Relaxed structures from a DFT study of perovskite SrTiO3 with 2 Na for Sr and 1 O vacancy in 8 formula units; lowest arrangement found, stress-free

They can include metastable forms, forms that only their symmetry keeps from distorting, and reference structures, such as a clean host or a free molecule. Many lattices were held, and may come from another functional. Learned potentials proposed many of the starting structures, and made any amorphous part.

A crystal, started in the perovskite structure (Na2Sr6Ti8O23), loosely relaxed in PBEsol with the lattice free:
{"group": "Cm", "cell": {"a": 10.91, "b": 10.939, "c": 7.851, "beta": 90.03}, "sites": [["Na", "2a", 0.0187, 0, 0.4873], ["Na", "2a", 0.4795, 0, 0.9757], ["O", "2a", 0.2465, 0, 0.001], ["O", "2a", 0.2479, 0, 0.5003], ["O", "2a", 0.2952, 0.5, 0.4979], ["O", "4b", 0.0113, 0.2658, 0.0006], ["O", "4b", 0.1209, 0.1264, 0.2488], ["O", "4b", 0.1221, 0.1262, 0.7536], ["O", "4b", 0.1263, 0.3783, 0.2723], ["O", "4b", 0.1275, 0.3779, 0.7279], ["O", "4b", 0.3646, 0.3764, 0.2005], ["O", "4b", 0.367, 0.3766, 0.7945], ["O", "4b", 0.3694, 0.1275, 0.2559], ["O", "4b", 0.3702, 0.1267, 0.7473], ["O", "4b", 0.4858, 0.2595, 0.5029], ["Sr", "2a", 0.0045, 0, 0.9956], ["Sr", "2a", 0.4902, 0, 0.4932], ["Sr", "4b", 0.2455, 0.2392, 0.4925], ["Sr", "4b", 0.2507, 0.2378, 0.9921], ["Ti", "2a", 0.2462, 0, 0.7403], ["Ti", "2a", 0.2469, 0, 0.2411], ["Ti", "2a", 0.2587, 0.5, 0.7234], ["Ti", "2a", 0.2604, 0.5, 0.2712], ["Ti", "4b", 0.0023, 0.2566, 0.2326], ["Ti", "4b", 0.4993, 0.2482, 0.7374]]}

A crystal, started in the perovskite structure (Na2Sr6Ti8O23), loosely relaxed in PBEsol with the lattice free:
{"group": "Pm", "cell": {"a": 7.753, "b": 7.734, "c": 7.795, "beta": 90.08}, "sites": [["Na", "2c", 0.5069, 0.2259, 0.5046], ["O", "1a", 0.0002, 0, 0.7513], ["O", "1a", 0.0004, 0, 0.2413], ["O", "1a", 0.2388, 0, 0.4962], ["O", "1a", 0.2555, 0, 0.9968], ["O", "1a", 0.498, 0, 0.7433], ["O", "1a", 0.4988, 0, 0.2495], ["O", "1a", 0.745, 0, 0.9962], ["O", "1a", 0.7609, 0, 0.4972], ["O", "1b", 0.0088, 0.5, 0.7468], ["O", "1b", 0.0093, 0.5, 0.2476], ["O", "1b", 0.272, 0.5, 0.4982], ["O", "1b", 0.4931, 0.5, 0.7928], ["O", "1b", 0.4944, 0.5, 0.205], ["O", "1b", 0.7447, 0.5, 0.4957], ["O", "1b", 0.77, 0.5, 0.9963], ["O", "2c", 0.2471, 0.258, 0.7735], ["O", "2c", 0.248, 0.2573, 0.2222], ["O", "2c", 0.7514, 0.2508, 0.7472], ["O", "2c", 0.7526, 0.2506, 0.2447], ["Sr", "2c", 0.5029, 0.2389, 0.0014], ["Sr", "2c", 0.9834, 0.2455, 0.5022], ["Sr", "2c", 0.9864, 0.241, 0.0016], ["Ti", "1a", 0.245, 0, 0.7578], ["Ti", "1a", 0.2456, 0, 0.2552], ["Ti", "1a", 0.7388, 0, 0.7476], ["Ti", "1a", 0.74, 0, 0.2558], ["Ti", "1b", 0.2523, 0.5, 0.2682], ["Ti", "1b", 0.2529, 0.5, 0.729], ["Ti", "1b", 0.7372, 0.5, 0.2554], ["Ti", "1b", 0.7393, 0.5, 0.7584]]}

A crystal, started in the perovskite structure (Na2Sr6Ti8O23), loosely relaxed in PBEsol with the lattice free:
{"group": "C2", "cell": {"a": 10.954, "b": 10.926, "c": 7.814, "beta": 90.01}, "sites": [["Na", "2a", 0, 0.4706, 0], ["Na", "2b", 0, 0.0124, 0.5], ["O", "2a", 0, 0.2363, 0], ["O", "2b", 0, 0.2439, 0.5], ["O", "2b", 0, 0.788, 0.5], ["O", "4c", 0.1217, 0.6194, 0.2685], ["O", "4c", 0.122, 0.6196, 0.7262], ["O", "4c", 0.1232, 0.8586, 0.2047], ["O", "4c", 0.1238, 0.8581, 0.7979], ["O", "4c", 0.1261, 0.1141, 0.2539], ["O", "4c", 0.1262, 0.1143, 0.7519], ["O", "4c", 0.1265, 0.3626, 0.2481], ["O", "4c", 0.1274, 0.3627, 0.7462], ["O", "4c", 0.2367, 0.5051, 0.9966], ["O", "4c", 0.2428, 0.9775, 0.5052], ["Sr", "2a", 0, 0.9974, 0], ["Sr", "2b", 0, 0.4837, 0.5], ["Sr", "4c", 0.2377, 0.2436, 0.9983], ["Sr", "4c", 0.2393, 0.2395, 0.5], ["Ti", "4c", 0.0004, 0.753, 0.273], ["Ti", "4c", 0.001, 0.2397, 0.2504], ["Ti", "4c", 0.2438, 0.4954, 0.7603], ["Ti", "4c", 0.2468, 0.4938, 0.2559]]}

A crystal, started in the perovskite structure (2 Na, 23 O, 6 Sr and 8 Ti atoms), loosely relaxed in PBEsol with the lattice free:
39
Lattice="7.7901 -0.0022 -0.0074 -0.0022 7.7064 0.0097 -0.0074 0.0096 7.7921" pbc="T T T"
O 1.917 2.002 0.024
O 5.875 2.004 0.017
O 2.115 5.828 0.11
O 5.724 5.814 0.099
O 3.893 1.702 1.91
Ti 2.064 1.887 1.917
Ti 5.925 1.932 1.91
Ti 1.808 5.718 1.941
Ti 6.023 5.728 1.934
O 1.731 7.699 1.943
O 6.053 7.694 1.936
O 7.773 2.171 1.966
O 2.356 3.947 1.986
O 5.459 3.944 1.981
O 0.017 5.412 1.967
Sr 0.043 0.128 3.911
O 5.822 1.947 3.901
O 1.958 1.96 3.902
Na 0.068 3.702 3.943
O 2.155 5.895 3.853
O 5.678 5.885 3.856
Na 3.975 0.137 3.969
Sr 3.93 3.81 3.951
Ti 2.044 5.827 5.735
Ti 5.875 5.82 5.729
O 0.005 1.902 5.848
Ti 1.988 1.964 5.764
Ti 5.879 1.96 5.755
O 1.977 0.047 5.911
O 5.82 0.046 5.909
O 3.897 2.031 5.894
O 1.905 3.918 5.857
O 5.892 3.911 5.857
O 3.906 5.754 5.903
O 0.001 5.903 5.873
Sr 3.943 0.093 7.639
Sr 0.032 3.812 7.623
Sr 0.036 0.091 7.692
Sr 3.923 3.85 7.712

A crystal, started in the perovskite structure (2 Na, 23 O, 6 Sr and 8 Ti atoms), relaxed in PBEsol with the lattice free:
39
Lattice="7.7353 -0.0013 -0.0024 -0.0013 7.7939 0.0058 -0.0024 0.0057 7.7542" pbc="T T T"
O 1.946 1.614 0.034
O 5.818 5.808 0.006
O 1.948 6.177 0.047
O 1.834 3.891 1.783
O 0.066 1.694 1.947
O 3.821 1.79 1.937
Ti 1.911 2.098 1.914
Ti 1.912 5.69 1.913
O 3.815 5.98 1.947
O 5.764 7.777 1.897
Ti 5.786 1.996 1.96
O 5.851 3.875 2.007
Ti 5.784 5.912 1.968
O 0.07 6.086 1.955
O 1.951 1.924 3.794
O 1.948 5.848 3.8
O 5.811 1.898 3.863
O 5.812 5.857 3.867
Sr 3.938 0.023 3.973
Sr 7.671 0.019 3.967
Sr 3.903 3.924 3.995
Sr 7.697 3.921 3.998
O 5.794 3.886 5.73
O 1.93 7.777 5.667
O 0.015 1.934 5.783
O 3.873 1.905 5.787
O 1.959 3.876 5.835
O 0.016 5.823 5.797
O 3.871 5.849 5.796
O 5.817 7.776 5.841
Ti 1.935 2 5.905
Ti 5.803 2.003 5.881
Ti 5.802 5.837 5.893
Ti 1.933 5.921 5.894
Sr 3.956 0.025 7.714
Sr 7.653 0.021 7.72
Na 4.049 3.949 7.686
Na 7.533 3.94 7.702
O 5.818 1.949 7.752

A crystal, started in the perovskite structure (2 Na, 23 O, 6 Sr and 8 Ti atoms), relaxed in r2SCAN+rVV10 with the lattice free:
39
Lattice="7.7454 -0.001 -0.0019 -0.001 7.804 0.0041 -0.0019 0.0041 7.748" pbc="T T T"
O 1.948 1.601 0.042
O 5.824 1.95 0.006
O 5.822 5.813 0.013
O 1.949 6.198 0.054
O 1.835 3.897 1.731
O 3.824 1.807 1.946
Ti 5.803 2.001 1.946
Ti 1.918 2.108 1.896
Ti 1.919 5.691 1.891
O 5.771 7.785 1.907
O 0.065 1.706 1.953
O 5.862 3.881 2.004
Ti 5.8 5.913 1.955
O 3.818 5.979 1.956
O 0.07 6.086 1.962
O 1.948 1.956 3.798
O 1.947 5.824 3.805
O 5.818 1.911 3.867
O 5.819 5.858 3.87
Sr 3.945 0.021 3.962
Sr 7.681 0.019 3.961
Sr 3.911 3.924 3.974
Sr 7.712 3.922 3.979
O 5.803 3.891 5.744
O 1.933 7.782 5.655
O 0.014 1.94 5.795
O 3.877 1.913 5.795
O 0.015 5.827 5.807
O 3.875 5.852 5.805
O 5.823 7.785 5.838
Ti 1.939 2.008 5.896
Ti 5.811 2.008 5.87
O 1.961 3.879 5.874
Ti 5.81 5.839 5.88
Ti 1.937 5.923 5.875
Sr 3.961 0.02 7.706
Sr 7.665 0.017 7.709
Na 7.544 3.949 7.67
Na 4.055 3.953 7.66

A crystal, started in the perovskite structure (Na2Sr6Ti8O23), relaxed in LDA with the lattice free:
{"group": "Pm", "cell": {"a": 7.673, "b": 7.699, "c": 7.674, "beta": 90.03}, "sites": [["Na", "1b", 0.5265, 0.5, 0.9871], ["Na", "1b", 0.9739, 0.5, 0.9905], ["O", "1a", 0.2489, 0, 0.7262], ["O", "1a", 0.7412, 0, 0.24], ["O", "1a", 0.7535, 0, 0.7577], ["O", "1b", 0.2274, 0.5, 0.2209], ["O", "1b", 0.2556, 0.5, 0.7563], ["O", "1b", 0.748, 0.5, 0.7344], ["O", "1b", 0.7607, 0.5, 0.2652], ["O", "2c", 0.0024, 0.2522, 0.7482], ["O", "2c", 0.0084, 0.2137, 0.2532], ["O", "2c", 0.2515, 0.254, 0.4908], ["O", "2c", 0.2521, 0.2026, 0.0057], ["O", "2c", 0.4934, 0.2357, 0.2523], ["O", "2c", 0.5011, 0.2456, 0.7478], ["O", "2c", 0.7518, 0.2411, 0.5], ["O", "2c", 0.7525, 0.2577, 0.0015], ["Sr", "1a", 0.5101, 0, 0.5122], ["Sr", "1a", 0.5124, 0, 0.9952], ["Sr", "1a", 0.9897, 0, 0.996], ["Sr", "1a", 0.9923, 0, 0.5129], ["Sr", "1b", 0.5048, 0.5, 0.5129], ["Sr", "1b", 0.9971, 0.5, 0.5146], ["Ti", "2c", 0.2466, 0.2695, 0.2444], ["Ti", "2c", 0.2511, 0.2489, 0.7594], ["Ti", "2c", 0.7494, 0.2491, 0.2524], ["Ti", "2c", 0.7511, 0.2541, 0.7578]]}
